Calculated properties

r²SCAN run on Sc6InSn (P4/mmm) finished: electric field gradient V_zz at In = -0.13 ×10²¹ V/m², electric field gradient asymmetry η at the indium nucleus = 0.00, size of the In NMR quadrupolar coupling C_Q = 2.44 MHz, frequency of the uppermost In NQR line = 0.406 MHz, electric field gradient V_zz at Sn = -0.48 ×10²¹ V/m², electric field gradient asymmetry η at the tin nucleus = 0.00
r2SCAN+rVV10 run on BaAgNbSe4 (P21/m) finished: electric field gradient V_zz at Nb = -4.65 ×10²¹ V/m², electric field gradient asymmetry η at the niobium nucleus = 0.42, size of the Nb NMR quadrupolar coupling C_Q = 36.0 MHz, frequency of the uppermost Nb NQR line = 5.92 MHz
r²SCAN run on orthorhombic RhRuO4 (Cmmm, orthorhombic) finished: electric field gradient V_zz at Rh = -2.34 ×10²¹ V/m², electric field gradient asymmetry η at the rhodium nucleus = 0.25, electric field gradient V_zz at Ru = -15.7 ×10²¹ V/m², electric field gradient asymmetry η at the ruthenium nucleus = 0.67, size of the Ru NMR quadrupolar coupling C_Q = 174 MHz, frequency of the uppermost Ru NQR line = 48.7 MHz
r²SCAN run on Na4AlSbO6 (C2) finished: electric field gradient V_zz at Al = 0.41 ×10²¹ V/m², electric field gradient asymmetry η at the aluminum nucleus = 0.46, size of the Al NMR quadrupolar coupling C_Q = 1.46 MHz, frequency of the uppermost Al NQR line = 0.422 MHz, electric field gradient V_zz at Sb = 2.74 ×10²¹ V/m², electric field gradient asymmetry η at the antimony nucleus = 0.43
r²SCAN run on tetragonal Cu2MgSnSe4 (I-4, tetragonal) finished: electric field gradient V_zz at Mg = -0.024 ×10²¹ V/m², electric field gradient asymmetry η at the magnesium nucleus = 0.00, size of the Mg NMR quadrupolar coupling C_Q = 0.114 MHz, frequency of the uppermost Mg NQR line = 0.034 MHz, electric field gradient V_zz at Sn = -0.104 ×10²¹ V/m², electric field gradient asymmetry η at the tin nucleus = 0.00
r²SCAN run on tetragonal Zr3Pd2Cu (P4/mmm, tetragonal) finished: electric field gradient V_zz at Pd = -3.98 ×10²¹ V/m², electric field gradient asymmetry η at the palladium nucleus = 0.00, size of the Pd NMR quadrupolar coupling C_Q = 63.5 MHz, frequency of the uppermost Pd NQR line = 19.1 MHz, electric field gradient V_zz at Cu = 1.62 ×10²¹ V/m², electric field gradient asymmetry η at the copper nucleus = 0.00
r²SCAN run on tetragonal SrIn2Ga2 (I4/mmm, tetragonal) finished: electric field gradient V_zz at Sr = 1.30 ×10²¹ V/m², electric field gradient asymmetry η at the strontium nucleus = 0.00, size of the Sr NMR quadrupolar coupling C_Q = 9.62 MHz, frequency of the uppermost Sr NQR line = 1.60 MHz, electric field gradient V_zz at In = -2.85 ×10²¹ V/m², electric field gradient asymmetry η at the indium nucleus = 0.00
r²SCAN run on Mg3TiTa3N8 (R-3m) finished: electric field gradient V_zz at Mg = 0.17 ×10²¹ V/m², electric field gradient asymmetry η at the magnesium nucleus = 0.56, size of the Mg NMR quadrupolar coupling C_Q = 0.820 MHz, frequency of the uppermost Mg NQR line = 0.233 MHz, electric field gradient V_zz at Ti = -0.88 ×10²¹ V/m², electric field gradient asymmetry η at the titanium nucleus = 0.00
r²SCAN run on monoclinic Hf4Ni2Ga5 (P2/m, monoclinic) finished: electric field gradient V_zz at Ni = 5.47 ×10²¹ V/m², electric field gradient asymmetry η at the nickel nucleus = 0.67, size of the Ni NMR quadrupolar coupling C_Q = 21.4 MHz, frequency of the uppermost Ni NQR line = 11.5 MHz
r²SCAN run on monoclinic AgAu6Zn3 (P21/m, monoclinic) finished: electric field gradient V_zz at Ag = -0.52 ×10²¹ V/m², electric field gradient asymmetry η at the silver nucleus = 0.73
r²SCAN run on Sr3Au2Sn (P4/mmm) finished: electric field gradient V_zz at Sn = -19.6 ×10²¹ V/m², electric field gradient asymmetry η at the tin nucleus = 0.00
r²SCAN run on rhombohedral CrMn4Co10Ga5 (R-3m, rhombohedral) finished: electric field gradient V_zz at Cr = 0.55 ×10²¹ V/m², electric field gradient asymmetry η at the chromium nucleus = 0.00, size of the Cr NMR quadrupolar coupling C_Q = 2.00 MHz, frequency of the uppermost Cr NQR line = 1.00 MHz
r2SCAN+rVV10 run on La2SnSb4 (P-4m2) finished: electric field gradient V_zz at La = 6.02 ×10²¹ V/m², electric field gradient asymmetry η at the lanthanum nucleus = 0.05, size of the La NMR quadrupolar coupling C_Q = 30.0 MHz, frequency of the uppermost La NQR line = 6.42 MHz, electric field gradient V_zz at Sn = -0.59 ×10²¹ V/m², electric field gradient asymmetry η at the tin nucleus = 0.00
r2SCAN+rVV10 run on hexagonal BiCu2Te2 (P63/mmc, hexagonal) finished: electric field gradient V_zz at Bi = 43.0 ×10²¹ V/m², electric field gradient asymmetry η at the bismuth nucleus = 0.00, size of the Bi NMR quadrupolar coupling C_Q = 438 MHz, frequency of the uppermost Bi NQR line = 73.1 MHz, electric field gradient V_zz at Cu = 1.89 ×10²¹ V/m², electric field gradient asymmetry η at the copper nucleus = 0.00
r²SCAN run on monoclinic YScSi2O7 (C2, monoclinic) finished: electric field gradient V_zz at Y = 13.4 ×10²¹ V/m², electric field gradient asymmetry η at the yttrium nucleus = 0.56, electric field gradient V_zz at Sc = -2.80 ×10²¹ V/m², electric field gradient asymmetry η at the scandium nucleus = 0.81, size of the Sc NMR quadrupolar coupling C_Q = 14.9 MHz, frequency of the uppermost Sc NQR line = 2.96 MHz
r²SCAN run on tetragonal LiLaOTe (P4/nmm, tetragonal) finished: electric field gradient V_zz at Li = -0.039 ×10²¹ V/m², electric field gradient asymmetry η at the lithium nucleus = 0.00, size of the Li NMR quadrupolar coupling C_Q = 0.038 MHz, frequency of the uppermost Li NQR line = 0.019 MHz, electric field gradient V_zz at La = 12.3 ×10²¹ V/m², electric field gradient asymmetry η at the lanthanum nucleus = 0.00